| crystal | space group | system | functional | remark | result |
|---|---|---|---|---|---|
| vitreous HfAl2O5 | - | reaction Al-O + NH3 → Al-NH2 + H-O of one molecule with one Al-O bond, at one 1.79 Å bond picked as typical, with the attacked Al bonded to 4 O, and the leaving O to 1 Al and 2 Hf at angles of 120° and 128° to the bond | transition-state theory on r2SCAN+rVV10 | not checked against measurements; a learned potential made the glass; other bonds change too; the search is unsure in glasses with a metal; rough, as the saddle's unstable mode wasn't resolved; the attacked bond doesn't fully break; a higher saddle may lie on the way; no tunnelling or back reaction | base-10 logarithm of the per-bond reaction rate in s⁻¹ under equilibrium with the gas phase (p = 1 bar, T = 400 °C) -15.6; base-10 logarithm of the per-bond reaction rate in s⁻¹ under equilibrium with the gas phase (p = 1 bar, T = 900 °C) -6.8 |
| organosilicate glass (SiCOH) with 25% of its bridges as Si-CH2-Si (Si32C16O48H32 model) | - | one Ar atom | transition-state theory on r2SCAN+rVV10 | not checked against measurements; the glass is a bond-switching model; uncertain by an order of magnitude or more; a real film may be far more permeable | 5-cell median of log₁₀ permeability at 200 °C in the dilute limit, with permeability in mol·m/(m²·s·Pa) -20.5; 5-cell median of log₁₀ permeability at 400 °C in the dilute limit, with permeability in mol·m/(m²·s·Pa) -18.4 |
| Si | Fd-3m | interstitial Mg at the Lomer edge dislocation, Burgers vector 1/2⟨110⟩, line along ⟨110⟩, glide plane (001), core structure: 5/7 ring, one defect per 15.4 Å of line | HSE06 on r2SCAN geometries | not checked against measurements; the crystal between the cell's cores is strongly sheared | stable q (core site, E_F − E_V = E_g/2) 1 e; most stable charge state in the bulk with the Fermi level at mid-gap 2 e; Fermi level above the bulk VBM at which the defect at the core changes between charge states +2 and +1 0.41 eV; Fermi level above the bulk VBM at which the defect at the core changes between charge states +1 and 0 0.72 eV; (+2/+1) transition level above the bulk valence band maximum for the defect in bulk material 0.92 eV |
| clean m-ZrO2(-111) | - | recoil ejection of O from the surface, kick along the outward normal to the O atom, which has 3 O-Zr bonds to the surface and lies 0.45 Å below the highest atom, 1.33 nm² cell at 0 K, one trajectory after a recoil of 10.53 eV | r2SCAN molecular dynamics | - | backward pull on the O atom 56.19 fs into the trajectory 0.51 eV/Å; backward pull on the O atom 70.68 fs into the trajectory 0.30 eV/Å |